Calculated properties

formula	space group	functional	remark	result
In2AlP2As	Cm	DFT-r2SCAN	-	orientationally averaged electronic relative permittivity ε_r,∞ 9.295; n_avg (long-wavelength limit, mean over directions) 3.049
Cs3RbAu2P2	Pm	DFT-PBEsol	doubtful	orientationally averaged electronic relative permittivity ε_r,∞ 7.374; n_avg (long-wavelength limit, mean over directions) 2.716
TaGaSeCl4	C2	DFT-PBEsol	-	orientationally averaged electronic relative permittivity ε_r,∞ 5.443; n_avg (long-wavelength limit, mean over directions) 2.333
NaLi7O4	Imm2	DFT-PBEsol	-	orientationally averaged electronic relative permittivity ε_r,∞ 3.077; n_avg (long-wavelength limit, mean over directions) 1.754
orthorhombic cesium lead bromide	-	DFT-r2SCAN	-	orientationally averaged electronic relative permittivity ε_r,∞ 3.634; n_avg (long-wavelength limit, mean over directions) 1.906
MgBi2O4	C2/m	DFT-PBEsol	-	orientationally averaged electronic relative permittivity ε_r,∞ 5.416; n_avg (long-wavelength limit, mean over directions) 2.327
Pb2AlNbO6	Fm-3m	GAM	-	orientationally averaged electronic relative permittivity ε_r,∞ 6.451; n_avg (long-wavelength limit, mean over directions) 2.540; n_e − n_o 0.000
MgYNO	P4/mmm	DFT-PBEsol	doubtful	orientationally averaged electronic relative permittivity ε_r,∞ 6.827; n_avg (long-wavelength limit, mean over directions) 2.613